near-interfacial V_O defect containing 2 added Cl atoms, a-SiO2 on a-InGaZnO4, a-InGaZnO4 side of interface 1, d = 1.3 Å by HSE06 (remark: one site in one model; a metastable level; its depth differs with its charge; this method missed its lab check) => transition level above valence band of amorphous InGaZnO4 (+1/0) 1.10 eV
interstitial oxygen near the interface between amorphous Al2O3 and the underlying amorphous InGaZnO4, d = 6.0 Å from interface 2 into the a-InGaZnO4, bonded to 2 O (charge +2), bonded to 1 Ga, 3 In and 1 Zn (charge -2) by r2SCAN (remark: one site in one model; a metastable level in HSE06; the glass itself may hold the carrier; includes a wider rearrangement of the stack; not converged with the cell's size; the same calculation in HSE06 missed its lab check) => transition level above valence band of amorphous InGaZnO4 (+2/+1) 0.23 eV, transition level above valence band of amorphous InGaZnO4 (-1/-2) 0.51 eV